Within r2SCAN, an O atom (bonded to 2 Ga and 1 Zn; 2.76 Å from the defect) at an O vacancy holding one H (charge +1; as H on metal; the missing O was bonded to 2 Ga and 1 Zn; nearest metals Ga at 1.7 Å, Zn at 2.1 Å, Ga at 2.4 Å, Zn at 3.5 Å and Zn at 3.6 Å) in amorphous In-Ga-Zn oxide (In:Ga:Zn = 1:1:2) (remark: such values missed their lab check; a learned potential made the glass) is found to have a nuclear quadrupole coupling constant C_Q of ¹⁷O of 5.25 MHz and an asymmetry parameter η of the electric field gradient tensor of 0.09.
An O atom (bonded to 2 In and 1 Zn; 2.95 Å from the defect) at an O vacancy holding two H (charge +2; as one H on metal and a hydroxyl; the missing O was bonded to 2 In, 1 Ga and 1 Zn; nearest metals Zn at 2.0 Å, In at 2.2 Å, In at 2.3 Å, Ga at 2.5 Å and In at 3.4 Å) in amorphous In-Ga-Zn oxide (In:Ga:Zn = 1:2:1) was studied in LAK on r2SCAN geometries (remark: such values missed their lab check; a learned potential made the glass), where its nuclear quadrupole coupling constant C_Q of ¹⁷O equals 4.35 MHz.
An O atom (bonded to 2 In and 2 Zn; to 2 In and 3 Zn without the defect; 3.85 Å from the defect) at interstitial H (charge -1; as H on metal; nearest metals In at 1.8 Å, Zn at 2.6 Å, In at 3.1 Å, Zn at 3.1 Å and Zn at 3.1 Å) in amorphous In-Zn oxide (In:Zn = 1:1) was studied in HSE06 on r2SCAN geometries (remark: such values missed their lab check; a learned potential made the glass; usually not the lowest form at this charge), where its nuclear quadrupole coupling constant C_Q of ¹⁷O equals 1.68 MHz.
Within r2SCAN, an O atom (bonded to 1 Ga and 3 Zn; 3.44 Å from the defect) at an O vacancy holding two H (charge +2; as one H on metal and a hydroxyl; the missing O was bonded to 2 Ga and 1 Zn; nearest metals Zn at 1.7 Å, Ga at 1.8 Å, Ga at 3.1 Å, Ga at 3.3 Å and Ga at 3.3 Å) in amorphous oxide of Ga and Zn in the atomic ratio 2:1 (remark: such values missed their lab check; a learned potential made the glass; includes a lasting rearrangement of the glass; the sign means little, as η is near 1) is found to have a nuclear quadrupole coupling constant C_Q of ¹⁷O of 1.73 MHz and an asymmetry parameter η of the electric field gradient tensor of 0.96.
Within LAK on r2SCAN geometries, an O atom (bonded to 2 In and 1 Ga; 3.59 Å from the defect) at an O vacancy with one H 2.7 Å away (charge -1; as H on metal; the missing O was bonded to 3 In; the metals nearest to the vacant site are Ga at 1.6 Å, In at 2.1 Å, In at 2.1 Å, In at 2.2 Å and In at 3.9 Å) in amorphous In-Ga-Zn oxide (In:Ga:Zn = 10:1:1) (remark: such values missed their lab check; a learned potential made the glass; it may ionize in a larger cell; metals trap two of the electrons, and in HSE06 such forms are almost never as stable as charge +1) is found to have a nuclear quadrupole coupling constant C_Q of ¹⁷O of 4.08 MHz.
Within r2SCAN with semicore states, an O atom (bonded to 3 In at 2.10 to 2.12 Å) in amorphous oxide of In and Zn in the atomic ratio 5:1 (quenched structure 6, no defects) (remark: such values missed their lab check; a learned potential made the glass) is found to have a nuclear quadrupole coupling constant C_Q of ¹⁷O of 4.85 MHz.
An O atom (bonded to 3 In and 1 Zn; 2.74 Å from the defect) at interstitial H (charge -1; as a hydroxyl; nearest metals Zn at 2.2 Å, Zn at 2.4 Å, Zn at 2.5 Å, In at 2.7 Å and In at 2.7 Å) in amorphous oxide of In and Zn in the atomic ratio 1:2 was studied in LAK on r2SCAN geometries (remark: such values missed their lab check; a learned potential made the glass; metals trap two of the electrons, and in HSE06 such forms are almost never as stable as charge +1; includes a lasting rearrangement of the glass), where its nuclear quadrupole coupling constant C_Q of ¹⁷O equals 2.46 MHz.
An O atom (bonded to 1 Ga and 2 Zn; 3.34 Å from the defect) at an O vacancy holding one H (charge -1; as H on metal; the missing O was bonded to 1 Ga and 3 Zn; nearest metals Zn at 1.6 Å, Zn at 2.2 Å, Zn at 2.2 Å, Ga at 2.3 Å and Zn at 3.3 Å) in amorphous oxide of Ga and Zn in the atomic ratio 1:5 was studied in r2SCAN (remark: such values missed their lab check; a learned potential made the glass; it may ionize in a larger cell; metals trap two of the electrons, and in HSE06 such forms are almost never as stable as charge +1), where its nuclear quadrupole coupling constant C_Q of ¹⁷O equals 5.30 MHz and its asymmetry parameter η of the electric field gradient tensor equals 0.56.